First-principles data

formula & space group & system & theory & remark & isotropic ¹⁷O hyperfine coupling a [MHz] & axial ¹⁷O hyperfine coupling b (A∥ = a + 2b) [MHz] \\
\hline
alpha-Al2O3 & R-3c & Hg on Al's site, charge +1, spin 1, about C3 symmetry, nucleus: O with 3 Al at 1.84 to 1.97 Å and 1 Hg at 2.06 Å, 2.06 Å from the atom with the most spin, mean of 3 alike & r²SCAN on HSE06 geometries & in a test radical the isotropic part was over 25% off the all-electron value & -23.5 & -18.9 \\